Simulation summary

Task: estimate the DFT (PBEsol) result for triclinic AgMnInTe3 (space group P1, No. 1).
Answer: maximum local spin moment 4.132 μB

Q: What does r2SCAN+D3(BJ) give for Al substituting for Si in SiSTe (space group P-1) (1 in 12)?
A: The maximum local spin moment is 0.186 μB.